Calculated properties

Task: estimate the PBE0 result for RbHf2Sb3O12 in R-3c.
Answer: formation energy -2.1 eV per atom

Q: What does hybrid DFT (HSE06) give for MgGa$_2$GeN$_4$ in Pmn2$_1$?
A: The formation energy is -0.6 eV per atom.

Q: What does DFT (r2SCAN) give for epsilon-FeSi?
A: The formation energy is -0.3 eV per atom.
As measured, it has a formation enthalpy of -76.9 kJ/mol, or -0.399 eV/atom (298 K).

Task: estimate the DFT (r2SCAN) result for Hf$_3$AlGe$_5$ in Amm2.
Answer: formation energy -0.5 eV per atom

Q: What does DFT (r2SCAN) give for Mn4FeGe3 in P-31m?
A: The formation energy is -0.2 eV per atom.

Q: What does DFT (r2SCAN) give for Ag$_2$P$_3$ in C2/m?
A: The formation energy is 0.0 eV per atom.

Task: estimate the r2SCAN+rVV10 result for La$_3$B$_2$N$_4$ in Immm.
Answer: formation energy -1.6 eV per atom

Task: estimate the DFT (PBEsol) result for AlB2-type ThNi$_2$.
Answer: formation energy -0.4 eV per atom

Q: What does DFT (r2SCAN) give for Pb$_8$Te in I4/mmm?
A: The formation energy is 0.0 eV per atom.

Task: estimate the r2SCAN+U result for Y$_3$Fe$_4$GaO$_{12}$ in I$\bar{4}$2d.
Answer: formation energy -2.7 eV per atom

Q: What does r2SCAN+U+rVV10 give for CaMnCl4 in I41/a?
A: The formation energy is -2.1 eV per atom.

Q: What does r2SCAN+rVV10 give for Nb$_2$O$_2$(Se$_2$O$_5$)(SeO$_3$)$_2$ in Pc?
A: The formation energy is -1.6 eV per atom.

Q: What does DFT (r2SCAN) give for ZnGaGeAs$_3$ in P222$_1$?
A: The formation energy is -0.3 eV per atom.

Task: estimate the hybrid DFT (HSE06) result for Mg4ZnSe5 in Cmc21.
Answer: formation energy -1.3 eV per atom

Q: What does r2SCAN+rVV10 give for Sc$_3$S$_2$ in P6$_3$mc?
A: The formation energy is -1.7 eV per atom.

Q: What does r2SCAN+U give for CuGa$_2$O$_4$ in I4$_1$/amd?
A: The formation energy is -1.7 eV per atom.
Measurements on CuGa2O4 (Fd-3m) find a formation enthalpy of -1228 kJ/mol (298 K).

Task: estimate the rev-vdW-DF2 result for ScInS$_3$ in Cmc2$_1$.
Answer: formation energy -1.3 eV per atom

Task: estimate the HSEsol result for In$_3$Al$_8$BiSb$_{12}$ in P1.
Answer: formation energy -0.2 eV per atom

Q: What does r2SCAN+rVV10 give for Sr$_8$MgMn$_{15}$Sb$_{16}$ in Cm?
A: The formation energy is -0.7 eV per atom.

Q: What does r2SCAN+rVV10 give for Ba$_3$Sc(CO$_3$)F$_7$ in Cmcm?
A: The formation energy is -3.7 eV per atom.

Task: estimate the PBE0 result for β-BiAsO$_4$.
Answer: formation energy -1.3 eV per atom
Experimentally, BiAsO4 (phase not stated) has a formation enthalpy of -795.21 kJ/mol (298.15 K).

Q: What does HSE06+D3 give for Pd$_4$Te$_3$Cl$_4$ in P$\bar{1}$?
A: The formation energy is -0.6 eV per atom.

Q: What does r2SCAN+U give for La$_2$ZnNiO$_6$ in R$\bar{3}$?
A: The formation energy is -2.6 eV per atom.

Task: estimate the hybrid DFT (HSE06) result for ordered Cd$_{0.25}$Zn$_{0.75}$O in Pmn2$_1$.
Answer: formation energy -1.4 eV per atom

Task: estimate the HSEsol result for In15AlTe8S16 in Cm.
Answer: formation energy -0.6 eV per atom

Q: What does DFT (r2SCAN) give for La$_{16}$Ir$_{16}$Si$_8$S in P1 (spin-unpolarized)?
A: The formation energy is -0.9 eV per atom.

Task: estimate the DFT (r2SCAN) result for CaHfIr$_2$ in P4/mmm.
Answer: formation energy -0.8 eV per atom

Task: estimate the DFT (r2SCAN) result for La31Pb in Pm-3m.
Answer: formation energy 0.0 eV per atom

Q: What does DFT (r2SCAN) give for Ca2Pd2Sn in Fdd2?
A: The formation energy is -0.8 eV per atom.

Q: What does DFT (r2SCAN) give for Th$_5$Ru$_{19}$P$_{12}$ in P$\bar{6}$2m?
A: The formation energy is -1.0 eV per atom.

Task: estimate the r2SCAN+rVV10 result for Ti$_2$Se in Pnnm.
Answer: formation energy -1.0 eV per atom

Task: estimate the DFT (r2SCAN) result for Sr$_2$CoRu$_3$Si$_4$ in P$\bar{4}$m2.
Answer: formation energy -0.7 eV per atom